DFT results

With LDA, we obtain for In substituting for Ga in Ca3GaO in Pm-3m (1 in 8) a density of states within about 0.4 eV of the Fermi energy of 0.575 states/eV per atom.
Calculations on WMnGa2O8(010) surface in Cmmm (thickness t = 10.0 Å) with HSE06 (remark: doubtful: it includes the strain energy of another functional's geometry) yield a γ_surf of 0.22 J/m2.
Calculations on Y6CSe3S2(010) surface in C2/m (thickness t = 5.8 Å) with HSE06 yield a density of states within about 0.2 eV of the Fermi energy of 0.412 states/eV per atom.
With LDA, we obtain for chlorine at the sulfur position (site 1 of 4) in Cr5CsS8 in C2/m (1 out of 16) (remark: not the ground state) a cell spin magnetic moment of 31 Bohr magnetons and a maximum local spin moment of 3.398 Bohr magnetons.
With v2-sregTM, we obtain for TaScMg in Fmm2 (remark: doubtful: the average over energy may be far from the value at the Fermi level itself, and can even change the other way) a density of states within about 0.4 eV of the Fermi energy of 0.644 states/eV per atom.
With HSE06+D3(BJ), we obtain for tellurium at the selenium position (site 3 of 4) in ReMo3S4Se4 in P3m1 (1 out of 12) a density of states within about 0.4 eV of the Fermi energy of 0.219 states/eV per atom.
Calculations on a film, in (110) orientation, of AlCoVTi (approx. thickness 8 Å, Mg instead of the outermost Al) with PBEsol yield an E_vac − E_F of 3.38 eV.
Calculations on PdNbSi(010) surface in Pnma (thickness t = 5.6 Å) with HSE12s yield a density of states within about 0.2 eV of the Fermi energy of 0.523 states/eV per atom.
Calculations on AlGaIn2Se6(001) surface in C2/c (thickness t = 7.9 Å) with HISS yield a calculated lowest direct bandgap of 2.677 eV.
With GLLB-SC, we obtain for BaGa2Te4 in Cccm a calculated E_g of 1.33 eV.
Calculations on Zr5C4N in Immm with r2SCAN yield a density of states within about 0.2 eV of the Fermi energy of 0.156 states/eV per atom.
Calculations on titanium at the niobium position (14-fold site) in Nb8N in P4_2/mnm (1 out of 32) with HSE06 yield a density of states within about 0.4 eV of the Fermi energy of 0.723 states/eV per atom.